First-principles data

With r2SCAN, quasi-harmonic to first order, we obtain for KNa4Ca4(AsO4)4F (P1) a mean linear thermal expansion at 300 K by r2SCAN of 17.3 10⁻⁶/K, a mean linear thermal expansion from 300 to 1000 K by r2SCAN of 18.8 10⁻⁶/K, a mean Grüneisen parameter at 300 K by r2SCAN of 1.42 and a thermal pressure coefficient at 300 K by r2SCAN of 3.40 MPa/K.

With r2SCAN, quasi-harmonic to first order, we obtain for ZnPt2O3 (I-4m2) a mean linear thermal expansion at 300 K by r2SCAN of 3.8 10⁻⁶/K, a mean linear thermal expansion from 300 to 1000 K by r2SCAN of 5.1 10⁻⁶/K, a mean Grüneisen parameter at 300 K by r2SCAN of 0.82 and a thermal pressure coefficient at 300 K by r2SCAN of 2.08 MPa/K.

With r2SCAN, quasi-harmonic to first order, we obtain for ScZr4B4C3 (P-3m1) a mean linear thermal expansion at 300 K by r2SCAN of 5.7 10⁻⁶/K, a mean linear thermal expansion from 300 to 1000 K by r2SCAN of 7.1 10⁻⁶/K, a mean Grüneisen parameter at 300 K by r2SCAN of 1.41 and a thermal pressure coefficient at 300 K by r2SCAN of 3.56 MPa/K.

With r2SCAN, quasi-harmonic to first order, we obtain for ThOs2P2 (Pnma) a mean linear thermal expansion at 300 K by r2SCAN of 6.7 10⁻⁶/K, a mean linear thermal expansion from 300 to 1000 K by r2SCAN of 7.2 10⁻⁶/K, a mean Grüneisen parameter at 300 K by r2SCAN of 1.96 and a thermal pressure coefficient at 300 K by r2SCAN of 4.37 MPa/K.

Calculations on Si2C5 (Pna21) with r2SCAN, quasi-harmonic to first order yield a mean linear thermal expansion at 300 K by r2SCAN of 10.0 10⁻⁶/K, a mean linear thermal expansion from 300 to 1000 K by r2SCAN of 10.9 10⁻⁶/K, a mean Grüneisen parameter at 300 K by r2SCAN of 0.65, a thermal pressure coefficient at 300 K by r2SCAN of 1.36 MPa/K, a thermal expansion along a at 300 K by r2SCAN of 17.9 10⁻⁶/K and a thermal expansion along b at 300 K by r2SCAN of 5.2 10⁻⁶/K.

As measured, Ca3V2O8 (II, trigonal, R3c) has a linear thermal expansion coefficient of 12.9 10⁻⁶/K (along a, 293 K). With r2SCAN, quasi-harmonic to first order, we obtain for Ca3V2O8 (C2/c) a mean linear thermal expansion at 300 K by r2SCAN of 12.4 10⁻⁶/K, a mean linear thermal expansion from 300 to 1000 K by r2SCAN of 13.6 10⁻⁶/K, a mean Grüneisen parameter at 300 K by r2SCAN of 1.43 and a thermal pressure coefficient at 300 K by r2SCAN of 3.53 MPa/K.

Calculations on Sc3Ni2Os4 (C2/m) with r2SCAN, quasi-harmonic to first order yield a mean linear thermal expansion at 300 K by r2SCAN of 7.3 10⁻⁶/K, a mean linear thermal expansion from 300 to 1000 K by r2SCAN of 7.8 10⁻⁶/K, a mean Grüneisen parameter at 300 K by r2SCAN of 1.81 and a thermal pressure coefficient at 300 K by r2SCAN of 4.62 MPa/K.

Calculations on Cu3Ge (P63/mmc) with r2SCAN, quasi-harmonic to first order yield a mean linear thermal expansion at 300 K by r2SCAN of 18.9 10⁻⁶/K, a mean Grüneisen parameter at 300 K by r2SCAN of 2.47 and a thermal pressure coefficient at 300 K by r2SCAN of 7.93 MPa/K.